Simulation summary

compound & method & remark & reaction energy relative to isolated adsorbed species, without coadsorbate interactions [eV] \\
\hline
H-elimination step cyclo[CH(O)CH₂CH₂CHCHCH₂CH₂CH]* → cyclo[CCH₂CH₂CH(O)CHCH₂CH₂CH]* + H* on an Ru(0001) slab & rev-vdW-DF2 & not checked against measurements & -0.46 \\